First-principles data

formula & symmetry & case & method & remark & result & measured \\
\hline
KFeTe2 & C2/c & Ni substituting for Fe, under +3% of biaxial strain in the (010) plane, 1 in 8 & DFT (PBE) & - & substitution energy 0.3 eV & - \\
O2Te & P4_32_12, tetragonal & (001) facet, thickness t = 5.6 Å & PBE+D3 & - & electron affinity 4.7 eV & - \\
lead tin sulfide (PbSnS2) & Amm2, orthorhombic & (010) facet, thickness t = 4.1 Å & HSE06@PBE & - & calculated band gap 2.1 eV & bulk PbSnS2 (Pnma): optical gap 1.05 eV \\
BiSbTe & P3m1 & (11-20) surface, 4.4 Å film & DFT (PBEsol) & - & surface energy 0.3 J/m² & - \\
Bi2Sb2SnTe7 & P-3m1, trigonal & neutral V_Bi, 36-atom cell, chemical potentials of the pure elements & PET-OMat-S+D3(BJ) (machine-learned potential) & - & formation energy 1.4 eV & - \\
magnesium mercury zinc telluride (MgHgZnTe3) & P3m1, trigonal & - & DFT (PBEsol) & - & lowest optical phonon at the zone centre (negative if imaginary) 24.63 cm⁻¹ & - \\
intermetallic RhCo & Amm2, orthorhombic & Mn_Co, -1.2% (10-10) epitaxial strain, dopant fraction 1/16 & DFT (PBEsol) & - & substitution energy 0.0 eV & - \\
lithium strontium nitride (LiSrN) & P4_2/mmc, tetragonal & neutral N_i, 24-atom host supercell & DFT (PBE) & - & largest shift of a host atom 0.630 Å & - \\
Al2Cu & - & (101) film, about 8 Å thick & DFT (PBEsol) & doubtful & density of states within about 0.2 eV of the Fermi level 0.364 states/eV per atom & - \\
ordered Mg0.5Zn0.5Te & P3m1, trigonal & (11-20) facet, thickness t = 8.9 Å & DFT (PBE) & - & mean distance to the nearest neighbour 2.679 Å; distance between the film's outermost nuclei 7.398 Å; shortest distance between two atoms 2.600 Å & - \\
CGeSi2 & P3m1, trigonal & (11-20) facet, thickness t = 3.5 Å & optB86b-vdW & doubtful: it includes the strain energy of another functional's geometry & surface energy 0.9 J/m² & - \\
silver tungsten oxide (Ag4WO4) & I4/mmm, tetragonal & (001) facet, thickness t = 7.3 Å & revTPSS & doubtful: it includes the strain energy of another functional's geometry & surface energy 0.5 J/m² & - \\
rh-In2O3 & - & Sn_In, substituted fraction x = 1/12 & DFT (PBE) & doubtful: it includes the strain energy of another functional's geometry & substitution energy 0.4 eV & - \\
niobium titanium oxide (NbTi3O8) & Cmmm, orthorhombic & substitutional vanadium impurity at the Ti site (site 2 of 2), substituted fraction x = 1/6 & r2SCAN meta-GGA & - & lattice constant a 6.569 Å; lattice constant b 6.619 Å; lattice constant c 5.970 Å; mean distance from the doped site to its 6 nearest neighbours 2.034 Å; change in volume per atom -0.051 % & - \\
manganese iron palladium silicide (MnFePdSi) & - & (110) thin film, approximately 8 Å thick, with Co on the outermost Fe sites & DFT (PBEsol) & - & calculated band gap 0.0 eV & - \\
Pb3STe2 & I4/mmm, tetragonal & - & r2SCAN meta-GGA & - & electron effective mass 0.19 electron masses & - \\
platinum palladium silicide (PtPdSi2) & Pmc2_1, orthorhombic & - & DFT-LDA & - & bulk modulus 192 GPa & - \\
ordered Hf0.25Zr0.75O2 & Pmm2, orthorhombic & neutral V_O (site 5 of 6), 24-atom host supercell & HSE06@PBE & - & calculated widest gap near the Fermi level 3.470 eV; calculated gap between filled and empty levels 1.965 eV & - \\
yttrium niobium oxide (YNbO4) & P2_1, monoclinic & - & SevenNet-l3i5 (machine-learned potential) & without LO-TO splitting & highest zone-center phonon 726 cm⁻¹ & YNbO4 (M fergusonite (monoclinic), C2/c): highest zone-centre phonon 832 cm⁻¹ (Raman-active modes only, Raman spectroscopy) \\
calcium magnesium fluoride (CaMgF4) & P4/mmm, tetragonal & - & WC & doubtful: it includes the strain energy of another functional's geometry & energy of mixing from CaF2 and MgF2 in the Fm-3m structure 39.77 meV/atom & - \\
fcc Mg & - & neutral Mg_i, 27-atom cell, chemical potentials of the pure elements & EAM (force field) & - & formation energy 2.8 eV & - \\
Sb2Te3 & R-3m, rhombohedral & two-dimensional crystal, 2 ML & PBE+D3 & - & cleavage energy 0.4 J/m² & - \\
tantalum niobium oxide (TaNbO5) & Pmn2_1, orthorhombic & (100) facet, thickness t = 3.8 Å & revTPSS & - & electron affinity 3.8 eV & - \\
SnSi3O8 & C2/m & - & SevenNet-l3i5 (machine-learned potential) & - & volume 9 Å³ per atom & - \\